{"compound": "Ni(CH3CH(CH2)CH3)Cl adsorbed on Al-terminated Ni2Al3(10-11)", "method": "rev-vdW-DF2", "net Bader charge on the adsorbate [e]": -2.82, "work function change on adsorption (one adsorbate per 1.21 nm²) [eV]": 0.12, "highest harmonic wavenumber of the adsorbate [cm-1]": 2998}
{"compound": "GaAs(110) fully covered with Ga–OH and As–H groups (one adsorbate per top-layer Ga or As)", "system": "band of the symmetric Mo-O stretch of O bonded to Mo (one mode per cell) at the reacting site after the step O-H* + MoO2Cl2 → O-MoO2Cl* + HCl, 1.4 nm² per periodic cell", "method": "rev-vdW-DF2", "remark": "not checked against measurements; the product may have lower forms", "infrared intensity (per cell, field normal to the surface) [km/mol]": 16}
{"compound": "CdTe:Cu (F-43m, N_Cu = 4.5×10²⁰ cm⁻³, 3.12% of Cd sites)", "system": "periodic doping, neutral charge state, lattice vectors held at pristine r2SCAN+rVV10 values, SOC off", "method": "r2SCAN", "remark": "not checked against measurements", "shift on doping of the lowest level into which the valence band edge splits [eV]": -0.405, "spectral weight of the lowest level into which the valence band edge splits [%]": 12, "shift on doping of the second-lowest level into which the valence band edge splits [eV]": 0.127, "spectral weight of the second-lowest level into which the valence band edge splits [%]": 86}
{"compound": "the reaction Ti(CH3)Cl3* → TiCl3* + CH3* on Al-terminated γ-TiAl(110) precovered with 8.8 H per nm²", "system": "1.37 nm² cell", "method": "harmonic transition-state theory on RPBE//rev-vdW-DF2", "remark": "may be too fast, as any rise to the separated fragments isn't counted", "log10 of the forward rate constant in s⁻¹ (200 °C)": 6.0, "log10 of the forward rate constant in s⁻¹ (300 °C)": 7.4, "log10 of the forward rate constant in s⁻¹ (400 °C)": 8.3, "log10 of the reaction probability per collision from the gas (300 °C, if the layer doesn't block it)": -0.3}
{"compound": "hydroxylated (0001)-oriented α-Al2O3 slab with 5.1 singly coordinated and 5.1 bridging OH groups per nm²", "system": "surface O atom (bonded to 2 H; accepting an H bond from O, donating an H bond to F, donating an H bond to O; 0.2 Å above the adsorbate-free surface's top heavy atom) beside reacted HF (split into F (on Al) and H2O (with OH from the slab, with no bond to the surface)), coverage 0.73 × 10¹⁴ cm⁻²", "method": "r²SCAN on r²SCAN+rVV10 geometries", "remark": "other products may be lower", "Bader charge of O (ground state) [e]": -1.31, "Bader charge of O (with the core hole, counting its charge) [e]": -0.86}
{"compound": "SiHCl3 adsorbed on bare β-Si3N4(0001)", "system": "coverage 0.67 per nm², reacted: split into SiHCl2 (on N and Si) and Cl (on Si), 1 Si-Cl bond opened", "method": "HSE06-D3//r²SCAN+rVV10", "remark": "not checked against measurements; the surface is metastable, as it has a lower form; other products may be lower", "reactive adsorption energy from the gas (negative if exothermic) [eV]": -4.25}
{"compound": "amorphous In-Ga-Zn oxide (In:Ga:Zn = 1:3:6)", "system": "Ga atom (bonded to 4 O at 1.82 to 1.91 Å), defect-free, quenched sample 6", "method": "r2SCAN", "remark": "such values missed their lab check; a learned potential made the glass", "quadrupole coupling C_Q of ⁷¹Ga [MHz]": 18.3, "field-gradient asymmetry η": 0.81}
{"compound": "wurtzite GaN", "space_group": "P63mc", "system": "interstitial As, charge +3", "method": "PBEsol", "distance from As to N (the nearest N) [Å]": 1.81, "distance from As to N (the 2nd nearest N) [Å]": 2.09, "distance from As to N (the 3rd nearest N) [Å]": 2.27, "distance from As to N (the 4th nearest N) [Å]": 2.40, "distance from As to Ga (the 2 nearest Ga) [Å]": 2.49, "distance from As to Ga (the 3rd nearest Ga) [Å]": 2.55}